Computed values

* AgAuCl4 [C2/c], +2% biaxial strain in the (001) plane: LDA (remark: without LO-TO splitting) ω_max(Γ) 334 1/cm
* TiVAl2 [I4/mmm]: r2SCAN density of states within about 0.2 eV of the Fermi energy 0.605 states/eV per atom, average v_F 3.771 10⁵ m/s, direction-averaged ω_p 4.401 eV, Drude plasma frequency for light polarized in the basal plane 4.383 eV, intraband plasma frequency ω_p (E ∥ c) 4.435 eV, product of resistivity and electron mean free path, averaged over directions 11.95 10⁻¹⁶ Ω m²